Computed values

Q: What does r2SCAN give for Ni on Si's site in 4H-SiC (P63mc) (on the hexagonal site of Si, net spin 3 μB at charge -1 and 2 μB at charge -2) (remark: such values missed their lab check)?
A: The E(q = -1, R_eq of q = -2) − E(q = -1, R_eq of q = -1) is 0.25 eV, the Huang-Rhys parameter for charge state -1, from the relaxed geometry of charge state -2 is 3.7, the effective phonon energy at charge -1, -1/-2 configuration coordinate is 56 meV, the E(q = -2, R_eq of q = -1) − E(q = -2, R_eq of q = -2) is 0.25 eV, the Huang-Rhys parameter for charge state -2, from the relaxed geometry of charge state -1 is 3.7 and the effective phonon energy at charge -2, -1/-2 configuration coordinate is 56 meV.

Q: What does HSE06 give for As at the O position (As_O) in m-HfO₂ (O site surrounded by 4 Hf atoms averaging 2.20 Å away, m_tot(q = +4) = 1 μB, m_tot(q = +3) = 0 μB) (remark: it has rearranged away from the named sites; one charge is never the lowest (negative U); an unsure charge correction; such values missed their lab check)?
A: The E(q = +4, R_eq of q = +3) − E(q = +4, R_eq of q = +4) is 0.89 eV, the Huang-Rhys parameter for charge state +4, from the relaxed geometry of charge state +3 is 24, the effective phonon energy at charge +4, +4/+3 configuration coordinate is 29 meV, the E(q = +3, R_eq of q = +4) − E(q = +3, R_eq of q = +3) is 0.93 eV, the Huang-Rhys parameter for charge state +3, from the relaxed geometry of charge state +4 is 25 and the effective phonon energy at charge +3, +4/+3 configuration coordinate is 30 meV.

Task: estimate the HSE06 result for a defect pair of As at the N position and a Ga vacancy (As_N–V_Ga) in wurtzite GaN (P6₃mc, No. 186) (spin-polarized, total moment 0 μB at charge state -1 and 1 μB at charge state -2) (remark: the same atoms are lower as another defect; one charge is never the lowest (negative U); such values missed their lab check).
Answer: E(q = -1, R_eq of q = -2) − E(q = -1, R_eq of q = -1) 0.57 eV, Huang-Rhys parameter for charge state -1, from the relaxed geometry of charge state -2 17, effective phonon energy at charge -1, -1/-2 configuration coordinate 28 meV, E(q = -2, R_eq of q = -1) − E(q = -2, R_eq of q = -2) 0.65 eV, Huang-Rhys parameter for charge state -2, from the relaxed geometry of charge state -1 20 and effective phonon energy at charge -2, -1/-2 configuration coordinate 28 meV

Q: What does r2SCAN give for Rh at the Si position (Rh_Si) in beta-Si₃N₄ (spin-polarized, total moment 2 μB at charge state -1 and 3 μB at charge state -2) (remark: such values missed their lab check)?
A: The E(q = -1, R_eq of q = -2) − E(q = -1, R_eq of q = -1) is 0.73 eV, the Huang-Rhys parameter for charge state -1, from the relaxed geometry of charge state -2 is 15, the effective phonon energy at charge -1, -1/-2 configuration coordinate is 37 meV, the E(q = -2, R_eq of q = -1) − E(q = -2, R_eq of q = -2) is 0.81 eV, the Huang-Rhys parameter for charge state -2, from the relaxed geometry of charge state -1 is 17 and the effective phonon energy at charge -2, -1/-2 configuration coordinate is 38 meV.

Task: estimate the HISS result for interstitial Au in α-quartz SiO2 (P3221) (net spin 1 μB at charge +2 and 0 μB at charge +1) (remark: such values missed their lab check).
Answer: E(q = +2, R_eq of q = +1) − E(q = +2, R_eq of q = +2) 1.14 eV, Huang-Rhys parameter for charge state +2, from the relaxed geometry of charge state +1 32, effective phonon energy at charge +2, +2/+1 configuration coordinate 28 meV, E(q = +1, R_eq of q = +2) − E(q = +1, R_eq of q = +1) 1.25 eV, Huang-Rhys parameter for charge state +1, from the relaxed geometry of charge state +2 38 and effective phonon energy at charge +1, +2/+1 configuration coordinate 26 meV

Q: What does DD-r2SCAN give for a defect pair of an interstitial Fe atom and an interstitial H atom (Feᵢ–Hᵢ) in c-Si (spin-polarized, total moment 2 μB at charge state +1 and 3 μB at charge state 0, not the lowest-energy structure but a metastable one at charge state 0) (remark: such values missed their lab check)?
A: The E(q = +1, R_eq of q = 0) − E(q = +1, R_eq of q = +1) is 0.55 eV.

Task: estimate the DD-r2SCAN result for Os on Ga's site in InGaZnO4 (P2/m) (with its cations ordered, net spin 1 μB at charge +2 and 0 μB at charge +1) (remark: the spin is unsure; such values missed their lab check).
Answer: E(q = +2, R_eq of q = +1) − E(q = +2, R_eq of q = +2) 0.97 eV, Huang-Rhys parameter for charge state +2, from the relaxed geometry of charge state +1 22, effective phonon energy at charge +2, +2/+1 configuration coordinate 39 meV, E(q = +1, R_eq of q = +2) − E(q = +1, R_eq of q = +1) 0.98 eV, Huang-Rhys parameter for charge state +1, from the relaxed geometry of charge state +2 23 and effective phonon energy at charge +1, +2/+1 configuration coordinate 38 meV

Task: estimate the HISS result for an interstitial Ir atom (Irᵢ) in sapphire (Al₂O₃) (spin-polarized, total moment 1 μB at charge state 0 and 0 μB at charge state -1, not the lowest-energy structure but a metastable one at charge state 0) (remark: one charge is never the lowest (negative U); such values missed their lab check).
Answer: E(q = 0, R_eq of q = -1) − E(q = 0, R_eq of q = 0) 1.94 eV, Huang-Rhys parameter for charge state 0, from the relaxed geometry of charge state -1 73, effective phonon energy at charge 0, 0/-1 configuration coordinate 22 meV, E(q = -1, R_eq of q = 0) − E(q = -1, R_eq of q = -1) 1.65 eV, Huang-Rhys parameter for charge state -1, from the relaxed geometry of charge state 0 55 and effective phonon energy at charge -1, 0/-1 configuration coordinate 24 meV